Relaxed structures from a DFT study of Ge on Si's site at the Si core of the basal 90° Shockley partial in SiC (P63mc)

They can include metastable forms and reference structures, such as a clean host or a free molecule. Learned potentials proposed many of the starting structures, and made any amorphous part.

The defect in the dipole's cell (C448GeSi447), relaxed in r2SCAN:
896
Lattice="19.5527 -20.1928 -1.5565 17.7566 20.1928 1.5522 0 0 12.3107" pbc="T T T"
Si 8.974 -2.386 -0.185
C 14.172 -10.425 -0.068
C 8.889 -5.504 -0.063
C 17.58 -17.966 -0.014
Si 19.372 -17.344 -0.01
C 19.457 -15.451 -0.012
Si 15.939 -14.796 -0.011
Si 21.245 -14.825 -0.012
C 15.97 -12.905 -0.011
C 21.287 -12.922 -0.014
Si 14.2 -12.287 -0.021
Si 19.517 -12.29 -0.013
Si 24.855 -12.31 -0.02
C 19.533 -10.397 -0.016
C 24.868 -10.398 -0.015
Si 12.416 -9.792 -0.024
Si 17.759 -9.767 -0.016
Si 23.087 -9.755 -0.013
Si 28.434 -9.76 -0.016
C 12.411 -7.916 -0.02
C 17.721 -7.872 -0.01
C 23.077 -7.844 -0.01
C 28.443 -7.831 -0.009
Si 8.882 -7.353 -0.035
Si 14.167 -7.267 -0.018
Si 19.491 -7.24 -0.01
Si 24.859 -7.198 -0.009
Si 30.235 -7.205 -0.017
C 14.127 -5.394 -0.013
C 19.437 -5.349 -0.008
C 24.83 -5.286 -0.003
C 30.261 -5.288 -0.021
Si 10.644 -4.886 -0.019
Si 5.409 -4.812 -0.021
Si 15.874 -4.743 -0.007
Si 21.202 -4.705 -0.009
Si 32.082 -4.689 -0.012
Si 26.619 -4.618 0.031
C 10.653 -3.055 -0.009
C 5.491 -2.926 -0.019
C 15.773 -2.853 0
C 21.086 -2.81 -0.011
C 32.164 -2.784 -0.016
Si 13.988 -2.251 0.002
Si 3.791 -2.238 0.01
Si 19.266 -2.195 -0.006
Si 24.641 -2.116 0.012
Si 30.376 -2.108 -0.029
C 13.784 -0.364 0.027
C 19.055 -0.311 -0.003
C 36.012 -0.304 -0.006
C 26.564 -2.684 0.092
C 4.056 -0.346 0.071
Si 5.933 0.243 0.122
Si 11.99 0.23 0.07
Si 27.169 0.536 0.371
Si 9.405 0.205 1.201
C 8.072 -3.028 1.362
Si 25.078 0.534 1.404
C 8.968 2.096 1.413
C 20.233 -17.981 1.533
C 22.121 -15.467 1.529
C 16.808 -15.433 1.527
Si 23.921 -14.851 1.521
Si 18.589 -14.813 1.527
C 13.326 -12.883 1.528
C 18.633 -12.921 1.527
C 23.956 -12.939 1.521
Si 16.868 -12.293 1.526
Si 22.181 -12.296 1.525
C 11.548 -10.41 1.526
C 16.926 -10.421 1.527
C 22.195 -10.395 1.527
C 27.541 -10.408 1.522
Si 9.771 -9.808 1.524
Ge 15.084 -9.776 1.527
Si 20.414 -9.762 1.528
Si 25.762 -9.754 1.525
C 9.764 -7.943 1.511
C 20.393 -7.862 1.529
C 15.062 -7.825 1.525
C 25.763 -7.831 1.529
Si 11.529 -7.325 1.526
Si 16.831 -7.24 1.529
Si 22.169 -7.225 1.529
Si 27.55 -7.187 1.534
C 6.256 -5.456 1.515
C 11.509 -5.463 1.529
C 16.777 -5.359 1.531
C 22.119 -5.33 1.531
C 27.557 -5.268 1.547
Si 8.029 -4.877 1.457
Si 13.24 -4.782 1.529
Si 18.53 -4.72 1.531
Si 23.892 -4.676 1.533
Si 29.385 -4.656 1.533
C 2.889 -2.871 1.541
C 13.167 -2.892 1.541
C 18.414 -2.828 1.534
C 23.775 -2.781 1.536
C 29.455 -2.759 1.533
Si 6.373 -2.358 1.526
Si 11.395 -2.309 1.526
Si 16.61 -2.214 1.541
Si 21.938 -2.174 1.533
Si 33.118 -2.174 1.527
C 21.692 -0.292 1.53
C 33.362 -0.281 1.501
Si 19.893 0.329 1.54
Si 35.163 0.336 1.524
Si 29.926 0.394 1.524
C 14.382 2.179 1.55
C 19.724 2.221 1.542
Si 5.183 2.797 1.544
Si 10.753 2.758 1.515
Si 16.153 2.823 1.545
Si 21.468 2.865 1.54
Si 31.858 2.893 1.544
C 5.25 4.697 1.535
C 10.688 4.661 1.53
C 16.067 4.713 1.542
C 21.395 4.75 1.545
C 31.921 4.779 1.542
Si 7.057 5.308 1.508
Si 12.47 5.317 1.539
Si 17.837 5.356 1.542
Si 28.425 5.457 1.548
C 7.079 7.23 1.526
C 12.444 7.227 1.54
C 17.798 7.251 1.543
C 23.117 7.282 1.547
C 28.425 7.321 1.542
Si 10.655 7.855 1.537
Si 16.013 7.87 1.543
Si 21.341 7.887 1.544
Si 26.649 7.915 1.548
C 10.659 9.773 1.541
C 16.007 9.765 1.544
C 21.328 9.765 1.542
C 26.642 9.776 1.538
Si 14.23 10.403 1.544
Si 19.557 10.396 1.543
Si 24.865 10.383 1.54
C 14.252 12.309 1.546
C 19.572 12.287 1.544
C 24.865 12.25 1.535
Si 16.041 12.93 1.546
Si 21.347 12.899 1.542
C 16.097 14.824 1.549
C 21.389 14.781 1.543
Si 17.893 15.45 1.549
Si 27.662 -2.093 1.608
C 11.155 -0.42 1.592
C 1.346 -0.317 1.551
C 16.391 -0.329 1.558
Si 3.153 0.302 1.567
Si 14.57 0.287 1.582
C 3.354 2.194 1.55
C 30.083 2.287 1.558
C 24.91 2.386 1.551
Si 26.662 2.99 1.602
C 26.664 4.846 1.574
Si 23.146 5.404 1.551
C 18.006 17.346 1.555
Si 16.257 17.994 1.552
C 28.156 -0.24 1.737
C 6.746 -0.522 1.758
C 8.277 -0.527 2.471
Si 8.808 -2.357 2.905
Si 8.882 -7.34 3.045
C 8.878 -5.48 3.02
Si 10.617 -4.831 3.049
Si 24.682 -2.119 3.044
C 24.409 -0.237 3.001
C 30.82 -0.249 3.015
Si 22.553 0.36 3.049
Si 7.942 2.72 2.971
C 7.955 4.643 3.026
C 17.576 -17.965 3.066
Si 19.368 -17.343 3.07
C 19.455 -15.45 3.068
Si 15.95 -14.783 3.067
Si 21.243 -14.824 3.066
C 15.977 -12.897 3.067
C 21.286 -12.922 3.065
Si 14.202 -12.289 3.077
Si 19.516 -12.29 3.067
Si 24.857 -12.311 3.058
C 14.174 -10.427 3.122
C 19.532 -10.397 3.071
C 24.869 -10.399 3.064
Si 12.419 -9.796 3.075
Si 17.758 -9.768 3.072
Si 23.087 -9.756 3.066
Si 28.434 -9.759 3.064
C 12.418 -7.927 3.06
C 17.72 -7.874 3.067
C 23.078 -7.845 3.068
C 28.443 -7.83 3.074
Si 14.169 -7.268 3.069
Si 19.49 -7.241 3.068
Si 24.86 -7.199 3.068
Si 30.235 -7.205 3.075
C 14.13 -5.395 3.068
C 19.435 -5.351 3.071
C 24.832 -5.289 3.069
C 30.263 -5.289 3.084
Si 5.409 -4.818 3.065
Si 15.874 -4.741 3.071
Si 21.2 -4.707 3.07
Si 32.089 -4.697 3.074
Si 26.622 -4.621 3.075
C 5.497 -2.94 3.072
C 10.575 -2.936 3.056
C 15.77 -2.849 3.078
C 21.08 -2.815 3.071
C 32.184 -2.802 3.078
C 26.572 -2.688 3.078
Si 3.786 -2.248 3.08
Si 13.979 -2.245 3.086
Si 19.264 -2.197 3.074
Si 30.414 -2.112 3.07
C 13.699 -0.363 3.14
C 3.973 -0.35 3.11
C 19.045 -0.313 3.073
C 36.002 -0.302 3.075
Si 5.766 0.24 3.146
Si 0.505 0.321 3.093
Si 17.246 0.313 3.086
Si 32.564 0.36 3.052
C 6.069 2.131 3.067
C 11.662 2.121 3.086
C 17.07 2.206 3.082
C 22.353 2.247 3.081
C 32.711 2.254 3.076
C 27.526 2.376 3.149
Si 2.489 2.83 3.092
Si 13.453 2.784 3.089
Si 18.824 2.844 3.079
Si 24.07 2.929 3.101
Si 34.486 2.87 3.076
Si 29.276 2.998 3.093
C 13.377 4.682 3.08
C 18.74 4.731 3.081
C 24.029 4.801 3.101
C 29.299 4.85 3.083
Si 9.759 5.28 3.064
Si 15.157 5.336 3.082
Si 20.5 5.374 3.082
Si 25.782 5.444 3.107
Si 31.07 5.435 3.082
C 9.759 7.209 3.075
C 15.122 7.239 3.082
C 20.462 7.263 3.082
C 25.768 7.311 3.091
Si 7.979 7.864 3.069
Si 13.333 7.861 3.081
Si 18.682 7.879 3.082
Si 23.993 7.903 3.086
Si 29.309 7.918 3.082
C 13.332 9.768 3.083
C 18.671 9.765 3.082
C 23.982 9.77 3.08
Si 11.554 10.42 3.081
Si 16.898 10.399 3.082
Si 22.21 10.39 3.081
C 11.569 12.344 3.085
C 16.919 12.298 3.084
C 22.216 12.27 3.08
Si 18.7 12.918 3.084
Si 23.99 12.868 3.073
Si 13.367 12.951 3.084
C 18.754 14.808 3.086
C 13.413 14.851 3.085
Si 20.539 15.427 3.084
Si 15.223 15.467 3.087
C 15.329 17.366 3.088
Si 18.912 17.979 3.094
Si 11.82 0.221 3.187
Si 27.875 0.564 3.444
Si 8.34 0.214 4.293
C 8.058 -3.007 4.496
Si 29.97 0.539 4.472
C 8.796 2.082 4.502
C 20.232 -17.979 4.607
Si 22.038 -17.36 4.611
C 22.121 -15.464 4.604
C 16.805 -15.435 4.606
Si 18.585 -14.81 4.607
Si 23.921 -14.849 4.597
C 13.317 -12.899 4.613
C 18.624 -12.913 4.605
C 23.956 -12.938 4.597
Si 16.857 -12.281 4.606
Si 22.181 -12.295 4.603
C 11.539 -10.412 4.61
C 16.86 -10.396 4.606
C 22.196 -10.394 4.606
C 27.54 -10.409 4.599
Si 9.766 -9.809 4.602
Si 15.081 -9.776 4.619
Si 20.416 -9.761 4.608
Si 25.762 -9.753 4.603
C 9.764 -7.945 4.584
C 15.061 -7.89 4.604
C 20.394 -7.86 4.607
C 25.762 -7.829 4.608
Si 11.527 -7.322 4.59
Si 16.823 -7.256 4.606
Si 22.171 -7.222 4.607
Si 27.545 -7.178 4.613
C 6.257 -5.462 4.597
C 11.507 -5.457 4.582
C 16.771 -5.37 4.609
C 22.126 -5.325 4.608
C 27.535 -5.243 4.625
Si 8.02 -4.868 4.556
Si 13.246 -4.792 4.606
Si 18.526 -4.725 4.61
Si 23.904 -4.668 4.607
Si 29.34 -4.605 4.609
C 2.892 -2.865 4.621
C 13.18 -2.913 4.614
C 18.411 -2.832 4.613
C 23.809 -2.766 4.599
C 29.338 -2.63 4.605
Si 11.414 -2.362 4.626
Si 6.377 -2.299 4.608
Si 16.611 -2.215 4.617
Si 21.95 -2.172 4.603
Si 33.129 -2.175 4.609
C 1.361 -0.317 4.641
C 16.405 -0.329 4.624
C 21.692 -0.293 4.58
C 33.362 -0.283 4.607
Si 14.595 0.289 4.64
Si 19.891 0.329 4.602
Si 35.16 0.337 4.617
Si 25.118 0.387 4.6
C 3.369 2.188 4.634
C 14.397 2.182 4.623
C 19.719 2.221 4.617
C 24.957 2.285 4.632
C 30.141 2.389 4.621
Si 10.683 2.685 4.598
Si 5.203 2.782 4.627
Si 16.161 2.826 4.621
Si 21.461 2.865 4.617
Si 31.892 2.935 4.618
C 10.655 4.62 4.61
C 5.257 4.687 4.615
C 16.072 4.715 4.62
C 21.392 4.751 4.621
C 26.661 4.833 4.649
C 31.94 4.807 4.619
Si 7.064 5.295 4.588
Si 12.452 5.297 4.616
Si 17.84 5.357 4.62
Si 23.139 5.416 4.627
Si 28.425 5.446 4.631
C 7.082 7.223 4.604
C 12.436 7.216 4.618
C 17.799 7.252 4.62
C 23.113 7.29 4.624
C 28.425 7.315 4.623
Si 10.653 7.855 4.614
Si 16.014 7.871 4.62
Si 21.338 7.89 4.622
Si 26.65 7.914 4.626
C 10.658 9.774 4.618
C 16.007 9.766 4.621
C 21.326 9.767 4.62
C 26.641 9.774 4.616
Si 14.23 10.405 4.621
Si 19.556 10.397 4.621
Si 24.867 10.384 4.617
C 14.252 12.312 4.623
C 19.571 12.287 4.622
C 24.866 12.255 4.612
Si 16.041 12.931 4.623
Si 21.346 12.898 4.62
C 16.096 14.825 4.625
C 21.389 14.779 4.621
Si 17.892 15.451 4.626
C 18.005 17.349 4.632
Si 16.254 17.995 4.63
Si 27.38 -2.064 4.674
C 6.594 -0.402 4.687
Si 3.181 0.298 4.667
Si 26.668 2.972 4.676
C 11.024 -0.533 4.836
C 26.893 -0.233 4.799
C 9.482 -0.554 5.513
Si 8.974 -2.386 5.97
C 17.58 -17.965 6.141
Si 19.371 -17.342 6.146
C 19.456 -15.449 6.145
Si 15.939 -14.796 6.144
Si 21.244 -14.824 6.144
C 15.969 -12.905 6.144
C 21.285 -12.921 6.142
Si 14.204 -12.277 6.146
Si 19.513 -12.288 6.143
Si 24.855 -12.309 6.136
C 19.522 -10.395 6.144
C 24.868 -10.398 6.142
Si 12.425 -9.791 6.144
Si 17.743 -9.765 6.144
Si 23.087 -9.755 6.144
Si 28.434 -9.76 6.139
C 12.41 -7.917 6.137
C 17.721 -7.872 6.145
C 23.077 -7.844 6.146
C 28.443 -7.831 6.146
Si 8.881 -7.353 6.12
Si 14.17 -7.282 6.144
Si 19.49 -7.24 6.146
Si 24.859 -7.198 6.147
Si 30.235 -7.205 6.138
C 8.889 -5.504 6.092
C 14.129 -5.404 6.147
C 19.436 -5.35 6.147
C 30.261 -5.288 6.134
Si 10.643 -4.887 6.136
Si 5.409 -4.812 6.134
Si 15.874 -4.747 6.149
Si 21.201 -4.706 6.146
Si 32.082 -4.689 6.144
C 10.652 -3.055 6.146
C 5.491 -2.926 6.136
C 21.085 -2.81 6.144
C 32.164 -2.784 6.139
Si 19.265 -2.197 6.15
Si 30.376 -2.108 6.126
C 24.232 -0.261 6.104
C 36.012 -0.304 6.15
C 30.643 -0.217 6.079
Si 22.489 0.351 6.129
Si 32.497 0.37 6.124
C 11.689 2.122 6.141
Si 7.953 2.723 6.09
C 7.959 4.646 6.125
Si 9.76 5.284 6.144
Si 7.979 7.864 6.146
C 14.202 -10.403 6.151
C 24.83 -5.285 6.152
Si 26.619 -4.618 6.186
C 15.773 -2.856 6.156
C 26.564 -2.684 6.247
Si 13.988 -2.252 6.159
Si 3.791 -2.238 6.166
Si 24.641 -2.116 6.167
C 13.784 -0.364 6.183
C 4.056 -0.346 6.226
C 19.055 -0.312 6.153
Si 11.99 0.23 6.226
Si 0.501 0.322 6.167
Si 17.241 0.312 6.166
C 6.1 2.14 6.183
C 17.067 2.205 6.162
C 22.344 2.246 6.152
C 32.699 2.255 6.155
C 27.513 2.352 6.227
Si 13.465 2.796 6.153
Si 18.824 2.841 6.159
Si 24.064 2.933 6.155
Si 29.267 2.944 6.176
Si 34.482 2.867 6.158
C 13.382 4.689 6.155
C 18.74 4.729 6.159
C 24.026 4.802 6.159
C 29.291 4.816 6.169
Si 15.16 5.339 6.156
Si 20.5 5.373 6.16
Si 25.781 5.442 6.181
Si 31.061 5.419 6.163
C 9.76 7.211 6.152
C 15.124 7.241 6.158
C 20.462 7.262 6.16
C 25.767 7.309 6.167
Si 13.334 7.86 6.156
Si 18.682 7.878 6.16
Si 23.992 7.903 6.163
Si 29.307 7.917 6.162
C 13.334 9.766 6.158
C 18.671 9.765 6.16
C 23.981 9.77 6.157
Si 11.556 10.415 6.158
Si 16.898 10.399 6.16
Si 22.21 10.39 6.158
C 11.575 12.332 6.163
C 16.918 12.298 6.162
C 22.216 12.27 6.158
Si 13.37 12.949 6.164
Si 18.7 12.919 6.161
Si 23.99 12.865 6.153
C 13.418 14.848 6.167
C 18.754 14.809 6.164
Si 20.54 15.43 6.163
Si 15.226 15.466 6.166
C 15.336 17.364 6.169
Si 18.914 17.98 6.175
Si 5.933 0.243 6.278
Si 27.169 0.536 6.527
Si 9.406 0.205 7.357
C 8.072 -3.028 7.518
Si 8.029 -4.877 7.612
Si 25.078 0.534 7.559
C 8.968 2.096 7.568
C 20.233 -17.98 7.688
C 22.121 -15.466 7.684
C 16.807 -15.433 7.682
Si 23.921 -14.851 7.677
Si 18.585 -14.808 7.682
C 13.323 -12.886 7.683
C 18.624 -12.912 7.682
C 23.955 -12.939 7.676
Si 16.856 -12.281 7.682
Si 22.18 -12.295 7.681
C 11.545 -10.412 7.682
C 16.86 -10.398 7.682
C 22.193 -10.394 7.682
C 27.542 -10.408 7.678
Si 9.769 -9.808 7.679
Si 15.083 -9.777 7.682
Si 20.41 -9.762 7.683
Si 25.763 -9.754 7.68
C 9.763 -7.943 7.666
C 15.063 -7.893 7.681
C 20.392 -7.861 7.685
C 25.763 -7.831 7.685
Si 11.528 -7.325 7.681
Si 16.824 -7.256 7.684
Si 22.168 -7.225 7.685
Si 27.55 -7.187 7.69
C 6.256 -5.456 7.671
C 11.508 -5.463 7.684
C 16.772 -5.37 7.687
C 22.119 -5.33 7.686
C 27.558 -5.268 7.702
Si 13.241 -4.786 7.684
Si 18.526 -4.725 7.687
Si 23.892 -4.676 7.689
Si 29.385 -4.656 7.688
C 2.89 -2.871 7.697
C 13.167 -2.895 7.696
C 18.412 -2.832 7.689
C 23.775 -2.781 7.691
C 29.455 -2.759 7.688
Si 6.373 -2.358 7.681
Si 11.395 -2.31 7.681
Si 16.61 -2.216 7.696
Si 21.938 -2.175 7.688
Si 33.118 -2.174 7.682
C 11.155 -0.42 7.747
C 1.346 -0.317 7.706
C 16.391 -0.33 7.713
C 21.692 -0.293 7.686
C 33.362 -0.281 7.656
Si 3.153 0.302 7.723
Si 14.57 0.287 7.738
Si 19.893 0.329 7.695
Si 35.163 0.336 7.679
Si 29.926 0.393 7.679
C 3.354 2.194 7.706
C 14.382 2.18 7.705
C 19.724 2.221 7.697
C 30.083 2.287 7.714
C 24.909 2.386 7.707
Si 5.183 2.797 7.699
Si 10.753 2.758 7.67
Si 16.153 2.823 7.701
Si 21.468 2.865 7.695
Si 31.858 2.891 7.7
C 5.25 4.697 7.691
C 10.688 4.661 7.686
C 16.067 4.713 7.697
C 21.395 4.75 7.7
C 26.663 4.845 7.729
C 31.921 4.776 7.699
Si 7.057 5.308 7.663
Si 12.47 5.317 7.694
Si 17.837 5.356 7.698
Si 23.145 5.403 7.706
Si 28.424 5.456 7.704
C 7.079 7.23 7.682
C 12.444 7.227 7.696
C 17.798 7.251 7.698
C 23.117 7.282 7.702
C 28.422 7.32 7.699
Si 10.655 7.855 7.693
Si 16.013 7.87 7.698
Si 21.34 7.887 7.699
Si 26.648 7.914 7.704
C 10.659 9.773 7.697
C 16.007 9.765 7.699
C 21.327 9.765 7.697
C 26.638 9.775 7.695
Si 14.23 10.403 7.699
Si 19.557 10.396 7.698
Si 24.863 10.383 7.696
C 14.252 12.309 7.702
C 19.571 12.287 7.699
C 24.864 12.25 7.69
Si 16.041 12.93 7.702
Si 21.347 12.899 7.697
C 16.097 14.824 7.704
C 21.389 14.781 7.698
Si 17.893 15.45 7.704
C 18.006 17.346 7.71
Si 16.257 17.994 7.707
Si 27.662 -2.093 7.763
Si 26.661 2.99 7.758
C 6.746 -0.523 7.913
C 28.156 -0.24 7.893
C 8.277 -0.527 8.626
Si 8.808 -2.357 9.06
Si 7.942 2.72 9.127
C 17.576 -17.965 9.221
Si 19.367 -17.341 9.224
C 19.453 -15.448 9.222
Si 15.949 -14.783 9.222
Si 21.242 -14.823 9.221
C 15.976 -12.898 9.222
C 21.283 -12.92 9.22
Si 14.206 -12.279 9.221
Si 19.512 -12.288 9.221
Si 24.857 -12.311 9.213
C 14.204 -10.406 9.214
C 19.522 -10.396 9.222
C 24.87 -10.399 9.218
Si 12.428 -9.796 9.217
Si 17.742 -9.766 9.222
Si 23.088 -9.756 9.22
Si 28.434 -9.759 9.22
C 12.417 -7.927 9.214
C 17.72 -7.873 9.223
C 23.078 -7.845 9.223
C 28.443 -7.83 9.229
Si 8.881 -7.34 9.2
Si 14.172 -7.283 9.218
Si 19.489 -7.241 9.224
Si 24.86 -7.199 9.223
Si 30.235 -7.205 9.231
C 8.877 -5.48 9.175
C 14.132 -5.405 9.219
C 19.434 -5.352 9.226
C 24.832 -5.289 9.224
C 30.263 -5.289 9.239
Si 5.409 -4.818 9.22
Si 10.617 -4.831 9.204
Si 15.873 -4.745 9.226
Si 21.199 -4.708 9.225
Si 32.089 -4.697 9.23
Si 26.622 -4.621 9.231
C 5.497 -2.94 9.228
C 10.574 -2.936 9.211
C 15.77 -2.852 9.233
C 21.079 -2.815 9.226
C 32.184 -2.802 9.234
C 26.572 -2.688 9.234
Si 3.786 -2.248 9.236
Si 13.979 -2.245 9.24
Si 19.263 -2.198 9.229
Si 24.682 -2.12 9.2
Si 30.414 -2.112 9.225
C 19.045 -0.314 9.228
C 36.002 -0.302 9.23
C 24.409 -0.237 9.156
C 30.82 -0.25 9.17
Si 0.505 0.321 9.248
Si 17.246 0.312 9.241
Si 22.553 0.36 9.204
Si 32.564 0.359 9.207
C 6.069 2.131 9.222
C 11.662 2.121 9.241
C 17.07 2.205 9.237
C 22.353 2.247 9.236
C 32.711 2.253 9.232
Si 2.488 2.83 9.248
Si 13.453 2.784 9.245
Si 18.824 2.844 9.234
Si 34.486 2.87 9.232
Si 29.276 2.997 9.248
C 7.955 4.642 9.181
C 13.377 4.682 9.236
C 18.74 4.731 9.236
C 29.299 4.849 9.238
Si 9.759 5.28 9.22
Si 15.157 5.336 9.237
Si 20.5 5.374 9.238
Si 31.069 5.433 9.237
C 9.759 7.209 9.23
C 15.122 7.24 9.237
C 20.462 7.263 9.238
C 25.766 7.31 9.246
Si 7.979 7.864 9.224
Si 13.333 7.861 9.237
Si 18.682 7.879 9.237
Si 23.991 7.903 9.241
Si 29.308 7.917 9.237
C 13.332 9.768 9.238
C 18.671 9.765 9.237
C 23.979 9.77 9.235
Si 11.554 10.42 9.236
Si 16.898 10.399 9.238
Si 22.209 10.39 9.236
C 11.569 12.344 9.24
C 16.919 12.298 9.24
C 22.216 12.27 9.235
Si 18.7 12.918 9.239
Si 23.989 12.868 9.229
Si 13.367 12.951 9.239
C 18.754 14.808 9.242
C 13.413 14.851 9.24
Si 20.539 15.427 9.24
Si 15.223 15.467 9.242
C 15.33 17.365 9.244
Si 18.912 17.979 9.25
C 13.699 -0.364 9.294
C 3.974 -0.35 9.265
Si 5.766 0.24 9.301
Si 11.82 0.221 9.342
C 27.526 2.375 9.304
Si 24.069 2.929 9.256
C 24.029 4.8 9.256
Si 25.781 5.444 9.262
Si 27.875 0.563 9.599
Si 8.339 0.214 10.448
Si 29.97 0.539 10.628
Si 15.081 -9.776 10.746
C 9.764 -7.945 10.739
Si 11.527 -7.322 10.744
C 11.506 -5.457 10.737
Si 8.02 -4.868 10.711
C 8.058 -3.007 10.651
C 21.692 -0.293 10.735
C 8.796 2.082 10.658
Si 7.064 5.295 10.743
C 20.232 -17.979 10.762
Si 22.038 -17.36 10.765
C 22.121 -15.464 10.758
C 16.805 -15.435 10.761
Si 18.585 -14.81 10.762
Si 23.921 -14.849 10.752
C 13.317 -12.899 10.756
C 18.624 -12.913 10.761
C 23.956 -12.938 10.752
Si 16.857 -12.281 10.762
Si 22.181 -12.295 10.757
C 11.539 -10.412 10.752
C 16.86 -10.396 10.763
C 22.196 -10.394 10.758
C 27.54 -10.409 10.755
Si 9.767 -9.809 10.751
Si 20.416 -9.761 10.758
Si 25.762 -9.753 10.758
C 15.061 -7.89 10.76
C 20.394 -7.86 10.762
C 25.762 -7.829 10.763
Si 16.823 -7.256 10.762
Si 22.171 -7.222 10.762
Si 27.545 -7.178 10.768
C 6.257 -5.462 10.752
C 16.771 -5.37 10.764
C 22.126 -5.325 10.763
C 27.535 -5.244 10.781
Si 13.246 -4.792 10.756
Si 18.526 -4.725 10.765
Si 23.904 -4.668 10.762
Si 29.34 -4.605 10.764
C 2.892 -2.865 10.776
C 13.18 -2.913 10.767
C 18.411 -2.832 10.768
C 23.809 -2.766 10.754
C 29.338 -2.631 10.761
Si 11.414 -2.362 10.781
Si 6.377 -2.299 10.764
Si 16.611 -2.215 10.772
Si 21.95 -2.172 10.758
Si 33.129 -2.175 10.764
Si 27.38 -2.064 10.829
C 6.594 -0.403 10.843
C 1.361 -0.318 10.796
C 16.405 -0.329 10.779
C 33.362 -0.283 10.762
Si 3.181 0.298 10.822
Si 14.595 0.289 10.795
Si 19.891 0.329 10.757
Si 35.16 0.337 10.772
Si 25.118 0.386 10.755
C 3.369 2.188 10.789
C 14.398 2.182 10.778
C 19.719 2.221 10.772
C 24.957 2.284 10.788
C 30.141 2.389 10.777
Si 10.683 2.685 10.754
Si 5.203 2.782 10.783
Si 16.161 2.826 10.776
Si 21.461 2.865 10.772
Si 31.892 2.934 10.772
Si 26.667 2.971 10.831
C 10.655 4.62 10.765
C 5.257 4.688 10.77
C 16.072 4.715 10.775
C 21.392 4.751 10.776
C 26.661 4.832 10.804
C 31.941 4.805 10.773
Si 12.452 5.297 10.771
Si 17.84 5.357 10.775
Si 23.139 5.416 10.783
Si 28.424 5.445 10.786
C 7.082 7.223 10.759
C 12.436 7.216 10.773
C 17.799 7.252 10.776
C 23.113 7.29 10.78
C 28.422 7.313 10.777
Si 10.653 7.855 10.77
Si 16.014 7.871 10.775
Si 21.338 7.89 10.777
Si 26.648 7.913 10.781
C 10.659 9.774 10.774
C 16.007 9.766 10.776
C 21.326 9.767 10.775
C 26.638 9.773 10.77
Si 14.23 10.405 10.776
Si 19.556 10.397 10.776
Si 24.865 10.384 10.772
C 14.252 12.312 10.778
C 19.571 12.287 10.777
C 24.865 12.255 10.767
Si 16.041 12.931 10.778
Si 21.346 12.898 10.775
C 16.096 14.825 10.78
C 21.389 14.779 10.777
Si 17.892 15.451 10.781
C 18.005 17.349 10.787
Si 16.254 17.995 10.785
C 11.024 -0.533 10.991
C 26.893 -0.233 10.954
C 9.482 -0.554 11.668
C 30.643 -0.217 12.235
Si 7.953 2.723 12.245
C 24.232 -0.261 12.259
Si 0.501 0.322 12.322
Si 17.241 0.313 12.321
Si 22.488 0.351 12.285
Si 32.497 0.37 12.28
C 6.1 2.14 12.339
C 11.689 2.122 12.297
C 17.067 2.205 12.317
C 22.344 2.246 12.307
C 32.699 2.255 12.311
Si 13.465 2.796 12.308
Si 18.824 2.841 12.314
Si 24.064 2.933 12.31
Si 29.267 2.944 12.331
Si 34.482 2.867 12.313
C 7.959 4.646 12.28
C 13.382 4.689 12.311
C 18.74 4.729 12.315
C 24.026 4.802 12.314
C 29.291 4.816 12.324
Si 9.76 5.284 12.299
Si 15.16 5.339 12.312
Si 20.5 5.373 12.316
Si 25.781 5.442 12.336
Si 31.061 5.419 12.312
C 9.76 7.211 12.307
C 15.124 7.241 12.313
C 20.462 7.262 12.316
C 25.767 7.309 12.323
Si 7.979 7.864 12.301
Si 13.334 7.86 12.311
Si 18.682 7.878 12.315
Si 23.992 7.903 12.318
Si 29.307 7.917 12.313
C 13.334 9.766 12.313
C 18.671 9.765 12.315
C 23.981 9.77 12.313
Si 11.556 10.415 12.314
Si 16.898 10.399 12.316
Si 22.21 10.39 12.314
C 11.575 12.332 12.318
C 16.918 12.298 12.317
C 22.216 12.27 12.313
Si 13.37 12.949 12.319
Si 18.7 12.919 12.317
Si 23.99 12.865 12.308
C 13.418 14.848 12.323
C 18.754 14.809 12.319
Si 20.54 15.43 12.318
Si 15.226 15.466 12.321
C 15.336 17.364 12.324
Si 18.914 17.98 12.33
C 27.513 2.352 12.383
